Q: What does DFT-r2SCAN give for monoclinic Ba6N12TaTi4Zr (P2_1/m)?
A: The mean atomic volume is 16.5 Å^3/atom.

Task: estimate the DFT-r2SCAN result for orthorhombic Ga4O9Sb2 (Pbam).
Answer: mean atomic volume 12.8 Å^3/atom

Task: estimate the DFT-r2SCAN result for cubic Fe3Te4 (Fd-3m).
Answer: mean atomic volume 25.2 Å^3/atom

Q: What does DFT-r2SCAN give for triclinic O9P3Ru (P-1)?
A: The mean atomic volume is 14.0 Å^3/atom.

Task: estimate the r²SCAN+D4 result for trigonal BTe3W (P-3m1).
Answer: mean atomic volume 24.0 Å^3/atom

Task: estimate the DFT-r2SCAN result for Ga2TaSbO8 (P2/c).
Answer: mean atomic volume 10.6 Å^3/atom

Task: estimate the DFT-r2SCAN result for tetragonal C5ScTi4 (I4/m).
Answer: mean atomic volume 10.6 Å^3/atom

Q: What does r²SCAN+rVV10 give for Cs2TlBiTe3 (P213)?
A: The mean atomic volume is 42.7 Å^3/atom.

Q: What does HSE06+D3 give for monoclinic CdCl2·H2O (C2/m)?
A: The mean atomic volume is 17.0 Å^3/atom.

Task: estimate the DFT-r2SCAN result for orthorhombic Hf2Ni3Si4 (Cmce).
Answer: mean atomic volume 13.3 Å^3/atom

Q: What does DFT-r2SCAN give for cubic Cl2InTl (P2_13)?
A: The mean atomic volume is 28.7 Å^3/atom.

Q: What does DFT-r2SCAN give for orthorhombic B8CoFe (Fdd2)?
A: The mean atomic volume is 7.2 Å^3/atom.

Task: estimate the DFT-r2SCAN result for tetragonal B2CdNaPt4 (I-42m).
Answer: mean atomic volume 18.7 Å^3/atom

Task: estimate the DFT-r2SCAN result for chalcopyrite As2BeSn.
Answer: mean atomic volume 22.3 Å^3/atom

Q: What does r²SCAN+rVV10 give for monoclinic CoLiMgO3 (C2/m)?
A: The mean atomic volume is 8.3 Å^3/atom.

Q: What does HSEsol give for tetragonal Ag7Bi8Br48Cs16In (I4)?
A: The mean atomic volume is 35.6 Å^3/atom.